First-principles data

one additional Rh atom in a densified amorphous SiO₂ network, charge +1 e, most stable site in each amorphous cell, cell-averaged by r2SCAN (remark: this method missed its lab check; the glass is a bond-switching model) => distance between Rh and the closest atom 2.36 angstrom